Computed values

r2SCAN+rVV10 run on P at the coherent interface of Cu(111) with two sheets of h-BN, one solute atom per 0.66 nm², matched at 1:1 surface cells, rotated by 0°, BN strained by 0.7% and 0.7% (remark: not checked against measurements; an idealized interface, with no sites tried inside the BN; includes a transfer of charge that parted faces wouldn't have) finished: surface segregation energy E_seg^surf relative to substitution in bulk Cu, solute on the BN fracture surface (negative if bound) = 3.42 eV